## As2 S1 Te2 (R-3m), 2D sheet, 2 layers thick
rVV10 results
electron affinity (EA): 4.40 eV

## Mg1 N4 W1 Zn2 (I-42m), (100) slab, 7.0 Å slab
r2SCAN meta-GGA results
electron affinity (EA): 5.53 eV

## ordered Ga₀.₅Al₀.₅P (P2/m), (001) slab, 19.4 Å slab
DFT-LDA results
electron affinity (EA): 4.18 eV

## Bi2 S3 (R-3c), (0001) slab, 6.2 Å slab
r2SCAN meta-GGA results
electron affinity (EA): 3.68 eV

## GdF3 (Pnma), (010) surface, 10.4 Å film
HSEsol results
electron affinity (EA): 1.55 eV

## C2 Si1 Ti1 (P3m1), (11-20) slab, 9.7 Å slab
DFT (PBEsol) results
electron affinity (EA): 3.37 eV

## Te2 W1, Te-site Se in a sheet, dopant: Se, 12.5%
rMGGAC results
remark: doubtful
electron affinity (EA): 3.72 eV

## Sn3TeSe8, sheet
HSE06 hybrid DFT results
electron affinity (EA): 5.02 eV

## Mg3SSe2 (Immm), (100) surface, 3.8 Å film
HSEsol results
electron affinity (EA): 3.19 eV

## PbBi2S4 (R-3m), sheet, 1 layer
HISS+SOC results
electron affinity (EA): 5.77 eV

## N2 O1 Ta1 Y1 (Pmc2₁), (010) slab, 6.1 Å slab
vdW-DF3-opt2 results
electron affinity (EA): 3.82 eV

## Pd1 Pt1 Se2 Te2 (Pc), (010) slab, 6.5 Å slab
optPBE-vdW results
electron affinity (EA): 4.90 eV